| Crystal | Symmetry | System | expt. | Functional | Remark | Result |
|---|---|---|---|---|---|---|
| 3R-molybdenum disulfide | - | - | density 5.0098 g/cm³ (3R, single crystal), a = 3.16, c = 18.45 Å (molybdenite-3R) | r²SCAN+rVV10 | - | density 4.909 g cm⁻³; average nearest-neighbour interatomic distance 2.404 angstrom; a-axis lattice constant 3.175 angstrom; c lattice constant 18.61 angstrom; average of the 3 shortest interatomic distances from the S site 2.404 angstrom |
| TiNbGa2As2 | No. 99 | - | - | r²SCAN | - | density 7.028 g cm⁻³; average nearest-neighbour interatomic distance 2.604 angstrom; a-axis lattice constant 3.580 angstrom; c lattice constant 7.930 angstrom; average of the 8 shortest interatomic distances from the Ga site 2.679 angstrom |
| Hg6S5Se | C2/m | - | - | r²SCAN | - | density 9.298 g cm⁻³; average nearest-neighbour interatomic distance 2.734 angstrom; a-axis lattice constant 6.820 angstrom; unit-cell edge length b 11.79 angstrom; c lattice constant 6.808 angstrom; lattice parameter β (conventional cell) 109.6 deg |
| TlCu3O2 | No. 3 | under 10 GPa | - | r²SCAN | - | density 9.000 g cm⁻³; average nearest-neighbour interatomic distance 1.959 angstrom; shortest Tl–X distance (X in the first shell) 2.674 angstrom; relative change in volume ΔV/V_0 -18.42 % |
| CaSnPb3S5 | No. 44 | - | - | HSE | - | density 6.094 g cm⁻³; average nearest-neighbour interatomic distance 2.901 angstrom; a-axis lattice constant 4.160 angstrom; unit-cell edge length b 5.894 angstrom; c lattice constant 20.91 angstrom; average distance between Pb and its 6 nearest neighbours 2.970 angstrom |
| Ba2SrAs2O8 | No. 166 | - | - | r²SCAN | - | density 5.346 g cm⁻³; average nearest-neighbour interatomic distance 1.890 angstrom; a-axis lattice constant 5.726 angstrom; c lattice constant 21.01 angstrom |
| Ga3AlN2As2 | No. 8 | - | - | r²SCAN | - | density 5.305 g cm⁻³; average nearest-neighbour interatomic distance 2.084 angstrom; a-axis lattice constant 13.07 angstrom; unit-cell edge length b 3.578 angstrom; c lattice constant 6.211 angstrom; lattice parameter β (conventional cell) 116.9 deg |
| Ca2La4PdPt5 | No. 139 | - | - | r²SCAN | - | density 10.14 g cm⁻³; average nearest-neighbour interatomic distance 3.086 angstrom; a-axis lattice constant 5.101 angstrom; c lattice constant 21.62 angstrom; average distance between Pd and its 8 nearest neighbours 3.183 angstrom; average distance between Pt and its 8 nearest neighbours 3.111 angstrom |
| Na2ZnCl4 | Cmmm | - | - | r²SCAN | - | density 2.540 g cm⁻³; average nearest-neighbour interatomic distance 2.560 angstrom; a-axis lattice constant 8.058 angstrom; unit-cell edge length b 11.00 angstrom; c lattice constant 3.734 angstrom; average of the 6 shortest interatomic distances from the Zn site 2.497 angstrom |
| Rb2CuBr3Cl | No. 38 | - | - | r²SCAN | not the ground state | density 3.314 g cm⁻³; average nearest-neighbour interatomic distance 2.663 angstrom; a-axis lattice constant 4.430 angstrom; unit-cell edge length b 10.52 angstrom; c lattice constant 10.96 angstrom; average of the 4 shortest interatomic distances from the Cu site 2.394 angstrom |
| Ba2ZnSeO6 | Fm-3m | +2.4% biaxial strain in the (001) plane | - | r²SCAN | - | density 6.629 g cm⁻³; average nearest-neighbour interatomic distance 2.049 angstrom; shortest Ba–X distance (X in the first shell) 2.821 angstrom; largest Ba–ligand distance in the first coordination shell 2.888 angstrom; ε_⊥ (normal to the (001) plane) -2.991 % |
| NbIr | No. 10 | - | NbIr (L1_0, P4/mmm): density 15.2 g/cm³ | r²SCAN | - | density 14.89 g cm⁻³; average nearest-neighbour interatomic distance 2.760 angstrom; a-axis lattice constant 4.879 angstrom; unit-cell edge length b 2.844 angstrom; c lattice constant 7.112 angstrom; lattice parameter β (conventional cell) 104.8 deg |